DFT results

3C-silicon carbide [F-43m, cubic], Pb substitutional on C, neutral
functional: HSE06 (partly with r²SCAN force constants) + T-matrix and Boltzmann transport
remark: the same calculation in r2SCAN missed its lab check; rough, as it's largely extrapolated to long waves
lattice thermal conductivity κ_L (300 K, 1e21 defects/cm³): 38.0 W m-1 K-1

amorphous phase of In-Ga-Zn-O with 1:3:2 cation stoichiometry, In atom (bonded to 5 O; 3.96 Å from the defect) at an O vacancy holding one H (charge -1; as H on metal; the missing O was bonded to 2 In, 1 Ga and 1 Zn; nearest metals Ga at 1.8 Å, In at 1.9 Å, Zn at 2.6 Å, In at 3.0 Å and Ga at 3.6 Å)
functional: r2SCAN
remark: such values missed their lab check, which had only other elements; a learned potential made the glass; it may ionize in a larger cell; metals trap two of the electrons, and in HSE06 such forms are almost never as stable as charge +1
C_Q(¹¹⁵In): -246 MHz
quadrupole asymmetry parameter η: 0.76

methylated amorphous SiO2 (a model of SiOCH), with 2.8 Si-CH3 and 1.4 OH per nm², reaction [C8H17O3P]H* + Ru(EtCp)2 → [C8H17O3P]Ru(EtCp)* + EtCpH (Ru(EtCp)2 = bis(ethylcyclopentadienyl)ruthenium) at a full inhibitor layer of octylphosphonic acid (bound by OctPO3H2 + OH* → PC8H18O3* + H2O; 0.7 per nm²), 1.45 nm² cell, gas at 10 Pa
functional: transition-state theory on optB88-vdW//r²SCAN+rVV10
remark: not checked against measurements; an unconfirmed saddle; one patch of a glass that a learned potential made; the slab may have a lower form; with estimated vibrations
Arrhenius activation energy of the reaction from the adsorbed state at 250 °C: 1.92 eV
log10(k/s⁻¹) from the adsorbed state at 250 °C: -5.3
log10(k_rev/s⁻¹) at 250 °C: 5.0
log10(r_fwd / s⁻¹) per site at 250 °C, reverse reaction neglected: -8.9

initially bare GaN(10-10), after replacing 4.1 N per nm² by 3 Cl each, removal of one surface atom as GaCl3(g), 0.99 nm² cell
functional: RPBE//r²SCAN+rVV10
remark: not checked against measurements; a rebuilt layer, which a real surface needn't reach; an upper bound
energy required for removal at the least strongly held site found, any ligands being taken from the surface: -0.07 eV

monoclinic zirconia [P21/c, monoclinic], Ca substitutional on Zr paired with H in an interstitial position, charge -1, C1 symmetry, local vibrational mode: the highest of 2, mainly a stretch of O-H
functional: RPBE at r²SCAN's lattice
remark: rough, as the stretch pulls hard on its neighbours
vibrational frequency in the harmonic approximation: 3094 1/cm

atomic Si adsorbed on Al-terminated Al3Ti(110)
functional: r²SCAN+rVV10//rev-vdW-DF2
remark: the same calculation in rev-vdW-DF2 missed its lab check
reaction energy of formation from gaseous SiH4 and gaseous H2: -0.20 eV

unimolecular decomposition of the isolated Rh(PF3)2 cation to Rh(PF3) + PF3⁺
functional: ωB97M-V//ωB97X-D3(BJ)
remark: not checked against measurements
fragmentation energy at 0 K: 5.19 eV

amorphous phase of In-Ga-Zn-O with 3:2:1 cation stoichiometry, O atom (bonded to 4 In at 2.09 to 2.42 Å), defect-free, quenched sample 1
functional: HSE06 on r²SCAN geometries
remark: such values missed their lab check; a learned potential made the glass
¹⁷O QCC (C_Q): 3.17 MHz

gaseous InCl(NH3), name: amminechloroindium
functional: binary-encounter-Bethe (BEB) theory on Hartree-Fock orbitals with an ωB97M-V threshold
remark: not checked against measurements
maximum total EI cross section: 10.8 Å²
electron energy at the ionization cross section maximum: 70 eV

magnesium oxide, N substitutional on O, charge +2, spin 1/2, about C2v symmetry, nucleus: Mg with 5 O at 1.93 to 2.16 Å and 1 N at 1.98 Å, 1.98 Å from the atom with the most spin, mean of 2 alike
functional: PBEsol on HSE06 geometries
remark: this charge is never the stable one; the isotropic part lacks core polarization
²⁵Mg isotropic hyperfine coupling constant: 2.02 MHz
anisotropic ²⁵Mg hyperfine coupling constant b (A∥ = a + 2b): -0.27 MHz

amorphous SiBCN containing 8 atomic percent hydrogen (modeled as Si28B24N54C8H10), one H2 molecule, at one cell's lowest site, centred 3.01 Å from the nearest atom of the undisturbed glass, closest contact H to N 2.64 Å
functional: rev-vdW-DF2 on r²SCAN+rVV10 geometries
remark: not checked against measurements; the glass is a bond-switching model; for the intact gas, which may also react with the glass
solution energy (relative to the free gas, negative if bound): -0.21 eV

interstitial molecular N2 in amorphous In-Ga-Zn-O with In:Ga:Zn of 5:1:6, at a site beside a void where it rests at charge 0 as an N2 molecule, with N bonded to no metal, and N bonded to Zn at 2.32 Å, Fermi level at the conduction band minimum, against N2 gas
functional: DD-PBE0
remark: a learned potential made the glass; not checked against measurements; without dispersion; one site in one model
ΔE_f (charge 0): 1.58 eV

tungsten [Pm-3n, cubic], H in an interstitial position, another low site, H next to 4 W, 1.75 Å from the nearest ideal W site
functional: r2SCAN
H Bader charge: -0.55 e
H Bader volume: 3.4 Å^3

reaction Ru(CH3NC(CH2)NCH3)(Me-amd)* → Ru(Me-amd)* + CH3NC(CH2)NCH3* on Ru(10-11), Me-amd: N,N'-dimethylacetamidinate
functional: optB88-vdW//rev-vdW-DF2
remark: this method puts whole depositions too far uphill
surface reaction energy ΔE, each adsorbate in its own cell: 0.34 eV

free pair of neutral neon and gold atoms, lowest electronic state found, relative to the separate atoms
functional: scalar-relativistic PBE0
remark: not checked against measurements
interatomic potential at 0.25 Å: 7579.9 eV
interatomic potential at 0.3 Å: 4854.5 eV
interatomic potential at 0.35 Å: 3259.7 eV
interatomic potential at 0.4 Å: 2278.6 eV
interatomic potential at 0.45 Å: 1635.1 eV
interatomic potential at 0.5 Å: 1192.0 eV

(021) twin boundary in monoclinic HfO2
functional: r2SCAN
shortest Hf-Hf distance: 3.22 Å
minimum Hf-O distance: 1.94 Å
shortest O-O distance: 2.40 Å

amorphous Al2O3 with 7.2 OH per 100 Å² of surface, reaction [C2H5O]* + MoCl5 → Cl* + [C2H5O]MoCl4 at a full inhibitor layer of ethanol (bound by EtOH + OH* → C2H5O* + H2O; 5.4 per nm²), 1.11 nm² cell
functional: rev-vdW-DF2//r²SCAN+rVV10
remark: not checked against measurements; from a constrained structure, not a true saddle; one patch of a glass that a learned potential made; the slab has a lower form
transition-state energy referenced to the reactants at infinite separation: -0.34 eV
activation barrier relative to the adsorbed state: 0.47 eV

Ru(EtCp)2 adsorbed on bare bixbyite Y2O3(111), coverage 0.52 per nm², intact
functional: ωB97M-V//r²SCAN+rVV10
remark: not checked against measurements
adsorption energy, negative when adsorption is favourable: -1.48 eV

MoH2Cp adsorbed on Mo/N-terminated β-Mo2N(001)
functional: RPBE//rev-vdW-DF2
remark: the same calculation in rev-vdW-DF2 missed its lab check
formation energy E_f with respect to solid molybdenum and gaseous CH4 and H2: 5.43 eV

amorphous phase of In-Ga-Zn-O with 1:2:1 cation stoichiometry, Ga atom (bonded to 4 O at 1.80 to 1.93 Å) (the higher in coupling of 2 such), defect-free, quenched sample 3
functional: HSE06 on r²SCAN geometries
remark: such values missed their lab check; a learned potential made the glass
gallium-71 quadrupolar coupling C_Q: 17.4 MHz

Ge(OMe)4 adsorbed on bare Cu(111), coverage 1.14 per nm², intact
functional: r²SCAN+rVV10
remark: at best metastable, as a reacted form is lower in r2SCAN+rVV10
shortest Ge_ads–Cu_surf bond distance: 2.35 Å
shortest O_ads–Cu_surf bond distance: 1.99 Å
largest Ge-O bond length change, adsorbed minus free molecule: 0.298 Å
largest C-H bond length change, adsorbed minus free molecule: 0.021 Å
largest C-O bond length change, adsorbed minus free molecule: -0.020 Å

amorphous InGaZnO4 with 6.9 OH per nm², surface O atom (bonded to Ga, Zn and In, and to Zn of the adsorbate; 2.1 Å below the adsorbate-free surface's top heavy atom) beside the adsorbed product of the step O-ZnEt* + H2O → O-Zn(OH)* + C2H6 (earlier: ZnEt2 binds at O-H and loses Et as C2H6), coverage 0.86 per nm²
functional: PBEsol ΔSCF on r²SCAN+rVV10 geometries
remark: its lab check passed, but had no case like this; one small patch, and a learned potential made the glass; the surface is metastable, as it has a lower form; the product may have lower forms
O 1s binding energy (referenced to the vacuum level of the adsorbate-free surface, calibrated to one measured line): 535.14 eV
O 1s core-level shift with respect to the substrate line: 0.50 eV

gaseous ZrCl2, name: zirconium dichloride
functional: ωB97M-V//ωB97X-D3(BJ)
remark: not a one-electron transition, so may not be a spectrum's first strong band
Zr 4d weight in the hole orbital created by vertical ionization: 90 %
portion of the vertically ionised orbital falling outside the shells occupied in the free atoms: 7 %
rms radius of the orbital vacated by ionization without geometry relaxation: 1.3 Å

substrate-free brookite-type TiO2 film ((001) orientation, 6 cation layers), indexed on a 9.2 × 5.4 × 5.1 Å cell, with 2 × (O replaced by 2 F) on each face per 50 Å² cell
functional: one-shot HSE06 on r²SCAN+rVV10 orbitals and geometries
remark: not checked against measurements; one-shot gaps come out too wide in this compound; the k-mesh can miss a band edge
electron affinity (EA) from the bulk conduction band minimum, higher-vacuum-level face: 4.69 eV
electron affinity (EA) based on the bulk conduction band edge, on the side where the vacuum level is lower: 4.43 eV